Calculations on Sn3Si2 (space group No. 160) (+1.6% uniaxial deformation along [11-20], cell otherwise fixed) with GGA-PBEsol yield a strain energy Es of 2.267 meV/atom and a uniaxial tensile stress (negative in compression) of 1.587 GPa.

Calculations on Ag2CdSnSe4 (space group No. 42) with r²SCAN yield a calculated Eg of 0.15 eV.

Calculations on MnMoIr6 (space group No. 187) (moments aligned in the same direction) with LDA yield a maximum local spin moment of 2.183 μB.

Calculations on Sc2CoAgAl4 (space group Amm2) with GGA-PBEsol yield a formation energy from the elements of -0.46 eV/atom.

With r2SCAN+SOC, we obtain for Sc3Au2Ga4 (space group No. 12) a calculated Eg of 0.00 eV.

Calculations on In7PAs6 (space group R3m) with rev-vdW-DF2 yield a calculated Eg of 0.00 eV.

With MACE-MPA-0 (machine-learned potential), we obtain for Ta3Bi4 (space group No. 139) a formation energy from the elements of 0.18 eV/atom.

Calculations on Ga2SiSe (space group No. 122) (under +3% shear between [100] and [001]) with MACE-MPA-0+D3(BJ) (machine-learned potential) yield a strain energy Es of 1.804 meV/atom and a shear component of the stress tensor of 0.847 GPa.

With OFR2, we obtain for CoCu5 (space group No. 12) (remark: doubtful: it includes the strain energy of another functional's geometry) a formation energy from the elements of 0.10 eV/atom.

Calculations on PtNi2Si (space group I-4m2) (on the lattice of PtNi2Ga) with r²SCAN yield a DOS within ~0.2 eV of EF of 0.688 states/eV per atom, a mean magnitude of the group velocity on the Fermi surface of 3.603 10⁵ m/s and a maximum local spin moment of 0.000 μB.

With r²SCAN, we obtain for Cs2ReF6 (space group P-3m1) a strong optical absorption onset E_onset at 10 μm⁻¹ of 6.390 eV, a R(589 nm) of 5.486 %, a 589 nm refractive index of 1.612, an Im(ñ) at 589 nm of 0.000, a 193 nm refractive index of 2.195 and an Im(ñ) at 193 nm of 0.180.

With GAM, we obtain for Sc6Se5 (space group No. 12) a volume of 21.9 Å³ per atom.

Calculations on Mg3Ag2P2S (space group P4/mmm) with GGA-PBEsol yield a DOS within ~0.2 eV of EF of 0.366 states/eV per atom.

With LDA, we obtain for NaBiTi2O6 (space group R3) (+1.2% biaxial strain in the (0001) plane) an electron effective mass of 0.83 m_e.

With BEEF-vdW, we obtain for RuPt3 (space group No. 129) (under 5 GPa pressure) a volume of 15.1 Å³ per atom.

With B3PW91, we obtain for Ca6SbP5 (space group No. 157) a calculated minimum vertical band gap of 2.103 eV.

Calculations on WCu2Zn (space group No. 123) with HSE12 yield a bulk modulus K of 168 GPa.

Calculations on Na2InAlS4 (space group I-4) (on the lattice of Na2InAlSe4) with PET-OMat-S (machine-learned potential) yield a bulk modulus K of 17 GPa.

With HSE, we obtain for Cs2GeTe2 (space group No. 72) (remark: doubtful) a direction-averaged hole mass mh (harmonic mean) of 0.725 m_e.

With GGA-PBEsol, we obtain for Rb2NbBr6 (space group C2/m) a formation energy from the elements of -1.45 eV/atom.

With GLLB-SC, we obtain for GeSi5 (space group P-3m1) (-2% uniaxial strain along [0001]) an electron effective mass of 0.30 m_e.

Calculations on Rh8Li3ZnGe4 (space group No. 139) with r²SCAN yield an elastic tensor component C33 of 230.3 GPa, an elastic tensor component C44 of 71.57 GPa, a ν (Hill average) of 0.287, a polycrystalline P-wave velocity of 5.235 km/s, a S-wave velocity of the polycrystalline material of 2.863 km/s and an elastic-constant Debye temperature TD of 403.2 K.

With HSE, we obtain for CuInSn (space group No. 216) a volume of 21.6 Å³ per atom.

With PET-OMAD-S (machine-learned potential), we obtain for Na2TeCl4Br2 (space group No. 139) (remark: without LO-TO splitting) a highest optical phonon frequency at Γ of 289 cm-1.

Calculations on C6H7NS3 (space group No. 11) with r2SCAN+D3(BJ) yield a volume of 11.8 Å³ per atom.

Calculations on CoIn2S4 (space group I-4) with GGA-PBEsol yield a D_calc of 4.334 g/cm^3, an average distance from each atom to its closest neighbor of 2.307 angstrom, a length of lattice vector a of 5.381 angstrom, a unit-cell edge length c of 11.03 angstrom and a mean bond length between the Co site and its 4 nearest neighbours of 2.237 angstrom. As measured, CoIn2S4 (spinel, Fd-3m) has a density of 4.726 g/cm³ (X-ray density).

Calculations on Hg5Se3Te2 (space group No. 44) with GGA-PBEsol yield a formation energy from the elements of -0.17 eV/atom.

Calculations on BaTi2AlO6 (space group No. 8) with HSE yield a magnetic moment per atom of 0.10 Bohr magnetons per atom.

With r²SCAN, we obtain for Nb2MoO8 (space group No. 35) (lattice fixed to that of V2MoO8) a calculated minimum vertical band gap of 2.292 eV.

Calculations on Nb4W2CoNi (space group No. 166) with GGA-PBEsol yield a DOS within ~0.2 eV of EF of 0.882 states/eV per atom, a spin polarization ratio near the Fermi energy of 17.43 % and a maximum local spin moment of 0.952 μB.

With r²SCAN, we obtain for Co2SiGe (space group No. 8) (under uniaxial strain of -1.6% in the [001] direction) a length of lattice vector a of 11.25 angstrom, a b-axis lattice constant of 3.692 angstrom, a unit-cell edge length c of 4.753 angstrom, a D_calc of 7.481 g/cm^3, an average distance from each atom to its closest neighbor of 2.331 angstrom and a shortest Si–X distance (X in the first shell) of 2.315 angstrom.

Calculations on 33R-silicon carbide ((10-10) biaxial strain, ε = +1.2%) with r²SCAN yield an electron effective mass of 0.47 m_e. Measurements on unstrained SiC (α, P63mc) find an electron mass of 0.6 m_e (averaged effective mass).